Computed values

## CCHC/Rh(211) adsorption system
RPBE//rev-vdW-DF2 results
remark: the same calculation in rev-vdW-DF2 missed its lab check
E_f (vs. CH4(g), H2(g)): 4.45 eV

## atomic H adsorbed on Si-terminated C54-TiSi2(111)
r2SCAN+rVV10//rev-vdW-DF2 results
remark: the same calculation in rev-vdW-DF2 missed its lab check
ΔE_form, H2(g) reference: -0.31 eV

## adsorbed Ru(CH3C(CH)C(CH2)CH3) on Ru(10-11)
r2SCAN+rVV10//rev-vdW-DF2 results
remark: the same calculation in rev-vdW-DF2 missed its lab check
formation energy (reference species: Ru(s), CH4(g), H2(g)): 4.79 eV

## CH3C on the Al/Co-terminated (110) surface of CoAl
rev-vdW-DF2 results
remark: this method missed its lab check
E_f (vs. CH4(g), H2(g)): 1.17 eV

## cyclo[CCHCHCHCHCH] adsorbed on Mo(321) precovered with 7.2 C per nm², simulation cell of 1.11 nm² in the surface plane
rev-vdW-DF2 results
remark: this method missed its lab check on clean surfaces; the surface itself rearranges; the layer rearranges into a higher form than its reference, and a lower one may exist
E_f (vs. CH4(g), H2(g)): 4.93 eV
ΔE_ads relative to the clean surface (positive = weaker adsorption): 0.47 eV

## an O vacancy in amorphous In-Ga-Zn oxide (In:Ga:Zn = 3:1:2), mean over sites, Fermi level at the conduction band minimum, against ½O2
HSE06 (relaxed in HSE06) results
remark: a learned potential made the glass; not checked against measurements
charged-state formation energy (q = +2): 2.66 eV

## fluorine substituting for oxygen in amorphous gallium zinc oxide with Ga:Zn = 2:1, O position with first-shell Ga at 1.82, 1.84 Å and Zn at 1.95 Å in the undefected host, E_F at the CB minimum, (1/2)F2 and (1/2)O2 as energy references
HISS results
remark: a learned potential made the glass; not checked against measurements; one site in one model; includes a lasting rearrangement of the glass
charged-state formation energy (q = +1): 0.06 eV
charged-state formation energy (q = -1): 0.39 eV

## V_O + 2H defect complex in low-density amorphous InGaZnO4 (4.75 g cm⁻³), mean over sites, E_F = E_c, versus ½O2 and ½H2
HSE06 (relaxed in HSE06) results
remark: a learned potential made the glass; not checked against measurements
charged-state formation energy (q = +2): 3.29 eV
charged-state formation energy (q = 0): 3.57 eV

## CH2OH on Si-terminated tetragonal WSi2(112)
RPBE//rev-vdW-DF2 results
remark: the same calculation in rev-vdW-DF2 missed its lab check
formation energy (gas-phase references: CH4, H2O, H2): 1.09 eV

## cyclo[CCCHCHCHCH] adsorbed on Al-terminated RuAl(100)
RPBE//rev-vdW-DF2 results
remark: the same calculation in rev-vdW-DF2 missed its lab check
E_f (vs. CH4(g), H2(g)): 7.76 eV

## SiHCl2* on the Ni-terminated δ-Ni2Si(100) surface (axes b < a < c)
rev-vdW-DF2 results
remark: this method missed its lab check
formation energy (gas-phase references: HCl, SiH4, H2): -3.38 eV

## ring species cyclo[CCH2CHCHCHCH2CH2CH] adsorbed on Si-terminated IrSi(011), axes ordered b < a < c
r2SCAN+rVV10//rev-vdW-DF2 results
remark: the same calculation in rev-vdW-DF2 missed its lab check
E_f (vs. CH4(g), H2(g)): 8.33 eV

## interstitial fluorine in amorphous indium gallium zinc oxide (In:Ga:Zn = 2:1:1), site of a twofold-coordinated fluoride anion at charge -1, F–Zn and F–In distances of 2.02 and 2.13 Å respectively, Fermi energy at the conduction band edge, with respect to ½F2
HSE06 results
remark: a learned potential made the glass; not checked against measurements; one site in one model; includes a lasting rearrangement of the glass
charged-state formation energy (q = -1): -2.77 eV

## SiH3/Cu(111) adsorption system
rev-vdW-DF2 results
remark: this method missed its lab check
E_f (vs. SiH4(g), H2(g)): -0.54 eV

## interstitial oxygen in amorphous indium gallium oxide (In:Ga = 1:2), relative to (1/2)O2 with E_F at the CB minimum, site whose relaxed q = 0 state is a peroxy group, bonds in Å: first O to Ga 1.93 and In 2.58, second O to In 2.09 and 2.22
DD-PBE0 results
remark: a learned potential made the glass; not checked against measurements, and a related check on crystals missed; a single hole may be bound too weakly; one site in one model
charged-state formation energy (q = -1): -0.16 eV

## interstitial fluorine in amorphous indium gallium zinc oxide (In:Ga:Zn = 3:1:1), at a site where it rests at charge -1 as a fluoride ion, with F bonded to Ga at 1.95 Å, Zn at 2.12 Å, In at 2.25 Å, Fermi level at the conduction band minimum, against ½F2
r²SCAN results
remark: a learned potential made the glass; not checked against measurements; one site in one model; includes a lasting rearrangement of the glass
charged-state formation energy (q = -1): -2.98 eV